Computed values

compound, space group, system, theory, electron affinity χ [eV]
AgLiS, No. 63, "(100)-oriented surface, 6.8-Å-thick slab", DFT (PBE), 2.7